At the DFT-r2SCAN level, Hg3V2O8 (R-3m) shows an enthalpy of formation of -1.49 eV atom⁻¹.
According to DFT-r2SCAN, Sr2CoSbO6 (#2) has an enthalpy of formation of -2.23 eV atom⁻¹.
At the r2SCAN+rVV10 level, MgO2 (I4/mcm) shows an enthalpy of formation of -1.72 eV atom⁻¹. When MgO2 (Pa-3) is measured, the formation enthalpy is -148.9 kcal/mol, or -2.152 eV/atom (298 K).
According to r2SCAN+D4, NH2Cl3 (#11) has an enthalpy of formation of -0.19 eV atom⁻¹.
According to DFT-r2SCAN, RbBiP2O7 (#1) has an enthalpy of formation of -2.21 eV atom⁻¹.
According to rev-vdW-DF2, TlAs4O6F (P1) has an enthalpy of formation of -1.31 eV atom⁻¹.
According to DFT-r2SCAN, MgSiAs2 (#4) has an enthalpy of formation of -0.41 eV atom⁻¹.
According to DFT-PBE, CsNbBr6 (#148) has an enthalpy of formation of -1.16 eV atom⁻¹.
According to DFT-r2SCAN, CsPbBiF6 (#12) has an enthalpy of formation of -2.67 eV atom⁻¹.
At the DFT-r2SCAN level, Rb4Pb2Ti3O7 (#2) shows an enthalpy of formation of -2.33 eV atom⁻¹.
At the DFT-r2SCAN level, VMn2Co3As3 (#59) shows an enthalpy of formation of -0.33 eV atom⁻¹.
At the r2SCAN+rVV10 level, PbAl2Te4 (I-4) shows an enthalpy of formation of -0.47 eV atom⁻¹.